Calculated properties

According to PBEsol, AlZn<sub>2</sub>AgSc<sub>4</sub> in R-3m has a formation energy of -0.4 eV/atom.

At the PBEsol level, NbHf<sub>2</sub>VC<sub>4</sub> in C2/m shows a formation energy of -0.7 eV/atom.

At the r²SCAN+SOC level, ordered Ga<sub>0.625</sub>Al<sub>0.375</sub>As<sub>0.5</sub>Sb<sub>0.5</sub> in Cm (remark: doubtful: it includes the strain energy of another functional's geometry) shows a formation energy of -0.4 eV/atom.

At the TM level, Ir<sub>2</sub>HfSc in P4/mmm (remark: doubtful: it includes the strain energy of another functional's geometry) shows a formation energy of -0.9 eV/atom.

At the rVV10 level, Hf3Ti2S10 in C2/m shows a formation energy of -1.6 eV/atom.

At the HSE06 level, ordered PbS<sub>0.5</sub>Se<sub>0.5</sub> in Cm (remark: doubtful: it includes the strain energy of another functional's geometry) shows a formation energy of -0.6 eV/atom.

According to r2SCAN, Pt<sub>2</sub>HfMgSb<sub>2</sub> in I-42d has a formation energy of -1.0 eV/atom.

At the r²SCAN+D3(BJ)-ATM level, Sn<sub>2</sub>NbSe<sub>6</sub> in C2/m shows a formation energy of -0.6 eV/atom.

According to MACE-MPA-0 (machine-learned potential), cadmium metastannate (CdSnO<sub>3</sub>) in Pnma has a formation energy of -1.6 eV/atom.

According to PET-OMat-S (machine-learned potential), Ta4C5 in I4/m has a formation energy of -0.2 eV/atom.

At the PBEsol level, ordered Cs<sub>0.25</sub>K<sub>0.75</sub>AcCl<sub>4</sub> in R-3m shows a formation energy of -2.3 eV/atom.

At the MACE-MPA-0 (machine-learned potential) level, Bi<sub>2</sub>CuCs<sub>5</sub> in R-3m shows a formation energy of -0.3 eV/atom.

At the HSE06 level, Li<sub>3</sub>KCs<sub>2</sub>Se<sub>3</sub>O<sub>12</sub> in Imm2 shows a formation energy of -1.5 eV/atom.

According to PET-OMAD-S (machine-learned potential), AgLa<sub>3</sub>Mg<sub>2</sub> in P4/mmm has a formation energy of -0.2 eV/atom.

According to PET-OMAD-S (machine-learned potential), Zn5SSe2Te2 in I-4m2 has a formation energy of -0.6 eV/atom.

According to r2SCAN, ZnAu<sub>2</sub>MgBa in C2 has a formation energy of -0.6 eV/atom.